Computed values

r2SCAN gives a neutral Nb vacancy (site 2 of 4) in Nb2AsP [C2] (36-atom cell, from the pure elements) (remark: doubtful) a defect formation energy of 4.3 eV. PBEsol predicts that neutral antisite germanium on the cadmium sublattice in tetragonal Ag2CdGeTe4 [I-4] (32 atoms per supercell, pure elements as reference) has a defect formation energy of 1.4 eV. rMS-RPBEl gives triclinic Al2GaLaO6 [P-1] (remark: doubtful) a hole mass (harmonic mean over directions) of 1.173 m_e. r2SCAN predicts that an indium-for-magnesium substitution in trigonal MgPtSc [P31m] (1 in every 9 substituted) has a lattice constant a of 7.116 Å, a lattice constant c of 3.892 Å, a mean distance from the doped site to its 4 nearest neighbours of 2.749 Å and a change in volume per atom of 0.456 %.